DFT results

compound; system; method; remark; result
tBuCOOH adsorbed on amorphous SiO2 with 2.1 OSiMe3 and 2.1 OH per nm²; coverage 0.69 per nm², reacted: C6H13O2 (with CH3 from the surface, on Si); ωB97M-V//r2SCAN+rVV10; "not checked against measurements; one small patch, and a learned potential made the glass; the surface is metastable, as it has a lower form; other products may be lower"; reactive adsorption energy from the gas (negative if exothermic) -1.31 eV
a free-standing (0001) film of 6 cation layers cut from α (corundum, R-3c) Ga2O3; indexed on a 5.0 × 5.0 × 13.4 Å cell, bare; r2SCAN+rVV10; not checked against measurements; "effective coordination number in cation layer 1 (counted from the surface, mean of both faces) 4.3; effective coordination number in cation layer 2 (counted from the surface, mean of both faces) 5.9; effective coordination number in cation layer 3 (counted from the surface, mean of both faces) 5.7"